Calculations on the gas-phase ion-pair formation e⁻ + P(tBu)Cl2 → PCl2⁻ + tBu⁺ + e⁻ with B2GP-PLYP-D3(BJ)//ωB97X-D3(BJ) (remark: not checked against measurements) yield a thermodynamic threshold energy at 0 K of 7.91 eV.